{"formula": "trinickel silicide", "sg": "#221", "case": "Rh solute, element-rich limits at μi = μi(pure element) or where a vacancy formation energy reaches zero, other compounds neglected", "xc": "PBEsol on r2SCAN geometries", "remark": "the same calculation in r2SCAN missed its lab check; this route is in doubt", "equilibrium Ea for Ni-vacancy-assisted diffusion from the ground-state site, Ni-rich [eV]": 2.83, "activation energy for Ni-vacancy-mediated diffusion at equilibrium under Si-rich conditions, referenced to the most stable site [eV]": 2.12}
{"formula": "Ni2Si", "sg": "Pnma", "case": "dissolved Pt, rich limits set by the pure elements or spontaneous vacancies, ignoring other compounds", "xc": "optB86b-vdW on r2SCAN geometries", "remark": "the same calculation in r2SCAN missed its lab check", "equilibrium Ea for Ni-vacancy-assisted diffusion from the ground-state site, Ni-rich [eV]": 2.28, "activation energy for Ni-vacancy-mediated diffusion at equilibrium under Si-rich conditions, referenced to the most stable site [eV]": 1.48}
{"formula": "Ni2Al3", "sg": "#164", "case": "Os solute, element-rich limits at μi = μi(pure element) or where a vacancy formation energy reaches zero, other compounds neglected", "xc": "PBEsol on r2SCAN geometries", "remark": "the same calculation in r2SCAN missed its lab check", "equilibrium Ea for Ni-vacancy-assisted diffusion from the ground-state site, Ni-rich [eV]": 4.86, "activation energy for Ni-vacancy-mediated diffusion at equilibrium under Al-rich conditions, referenced to the most stable site [eV]": 3.30}